Computed values

Bi2 O1 Se2 (P4/nmm)
functional: the single-layer tool (HSE06, on r²SCAN+rVV10's structure)
band gap of a free layer in HSE06: 1.26 eV

GeAsSe (Pnna)
functional: the single-layer tool (HSE06, on r²SCAN+D4's structure)
band gap of a free layer in HSE06: 2.74 eV

Sr5Bi2Te2S6 (P-3m1)
functional: the single-layer tool (HSE06, on r²SCAN+rVV10's structure)
band gap of a free layer in HSE06: 2.13 eV

Ga2AlTe3 (C2/m)
functional: HSE06
band gap of a free layer in HSE06: 2.24 eV